DFT results

gallium zinc oxide (amorphous, 1 Ga per 1 Zn), O atom (bonded to 2 Ga and 2 Zn; 3.23 Å from the defect) at interstitial H (charge -1; as H on metal; nearest metals Zn at 1.7 Å, Zn at 1.7 Å, Zn at 3.2 Å, Ga at 3.3 Å and Ga at 3.3 Å); HSE06 on r2SCAN geometries (remark: such values missed their lab check; a learned potential made the glass; usually not the lowest form at this charge); quadrupole coupling C_Q of ¹⁷O -2.74 MHz
amorphous In-Ga oxide (In:Ga = 1:2), O atom (bonded to 1 In and 2 Ga; 3.42 Å from the defect) at interstitial H (charge -1; as a hydroxyl; nearest metals Ga at 2.4 Å, In at 2.8 Å, Ga at 2.9 Å, Ga at 3.1 Å and Ga at 3.4 Å); HSE06 on r2SCAN geometries (remark: such values missed their lab check; a learned potential made the glass; metals trap two of the electrons, and in HSE06 such forms are almost never as stable as charge +1); quadrupole coupling C_Q of ¹⁷O 5.92 MHz